crystal, space group, case, method, mean atomic volume [Å³ per atom]
AcAgOSe, P4/nmm, +0.5% biaxial strain in the (110) plane, r2SCAN+D3(BJ), 21.1